First-principles data

manganese chromite (MnCr2O4) [Fd-3m], for T = 600 K | r²SCAN+U | lattice thermal conductivity 16 W/(m K) | isotopically pure lattice thermal conductivity 16 W/(m K) | lattice thermal conductivity in 100 nm grains 9.5 W/(m K) | lattice thermal diffusivity 4.4 mm²/s | isochoric heat capacity 3.53 MJ/(m³ K) | heat capacity weighted anharmonic linewidth percent of frequency 1.2
Mn4NiO8 [C2/m], for T = 600 K | r²SCAN+U | lattice thermal conductivity (a) 3.0 W/(m K) | lattice thermal conductivity (b) 12 W/(m K) | lattice thermal conductivity (c) 4.2 W/(m K)
Bi2Te2S [P21/m], for T = 300 K | r²SCAN+rVV10 | lattice thermal conductivity (a) 1.1 W/(m K) | lattice thermal conductivity (b) 0.81 W/(m K) | lattice thermal conductivity (c) 0.39 W/(m K)
BaMnP2O8 [P-3], for T = 300 K | r²SCAN+U | lattice thermal conductivity 4.3 W/(m K) | isotopically pure lattice thermal conductivity 4.3 W/(m K) | lattice thermal conductivity in 100 nm grains 3.3 W/(m K) | lattice thermal diffusivity 2.0 mm²/s | isochoric heat capacity 2.16 MJ/(m³ K) | heat capacity weighted anharmonic linewidth percent of frequency 1.9
ordered Mg0.2Cd0.8S [R3m], for T = 300 K | r²SCAN+rVV10 | lattice thermal conductivity 8.0 W/(m K) | isotopically pure lattice thermal conductivity 8.3 W/(m K) | lattice thermal conductivity in 100 nm grains 4.4 W/(m K) | lattice thermal diffusivity 5.2 mm²/s | isochoric heat capacity 1.55 MJ/(m³ K) | heat capacity weighted anharmonic linewidth percent of frequency 1.0
SrV2(P2O7)2 [P-1], at 300 K | r²SCAN+U | lattice thermal conductivity (a) 3.0 W/(m K) | lattice thermal conductivity (b) 3.0 W/(m K) | lattice thermal conductivity (c) 2.2 W/(m K)
Ga2Se5 [I4/m], for T = 600 K | r²SCAN+rVV10 | lattice thermal conductivity 1.8 W/(m K) | isotopically pure lattice thermal conductivity 1.8 W/(m K) | lattice thermal conductivity in 100 nm grains 1.3 W/(m K) | lattice thermal diffusivity 1.1 mm²/s | isochoric heat capacity 1.68 MJ/(m³ K) | heat capacity weighted anharmonic linewidth percent of frequency 4.8
Na3VO4·3H2O [R3], for T = 300 K | r2SCAN | lattice thermal conductivity (a) 1.6 W/(m K) | lattice thermal conductivity (b) 1.6 W/(m K) | lattice thermal conductivity (c) 1.9 W/(m K)